Calculated properties

With r²SCAN, we obtain for PdCuSnBi (No. 156) an electronic DOS in a window of about ±0.2 eV centered on the Fermi energy of 0.366 states/eV per atom and an average Fermi velocity of 9.878 10⁵ m/s.
With LDA (VWN), we obtain for ordered NiGe0.25Si0.75 (No. 146) an electronic DOS in a window of about ±0.2 eV centered on the Fermi energy of 0.357 states/eV per atom.
With GGA-PBE, we obtain for FePt2Ni (No. 123) (+3% biaxial strain in the (110) plane) an electronic DOS in a window of about ±0.2 eV centered on the Fermi energy of 0.869 states/eV per atom, an average Fermi velocity of 3.164 10⁵ m/s, a spin polarization around the Fermi energy of -56.31 %, a highest spin moment of any atom of 3.222 μB, a strain energy of 27.98 meV atom⁻¹ and an average in-plane stress (tensile positive) of 10.53 GPa.
Calculations on Mn3AlC (No. 221) with GGA-PBEsol yield an electronic DOS in a window of about ±0.2 eV centered on the Fermi energy of 0.777 states/eV per atom, a spin polarization around the Fermi energy of -41.14 % and a highest spin moment of any atom of 1.330 μB. In the lab, it shows an ordered moment of 1.25 μB (perovskite type, for Mn).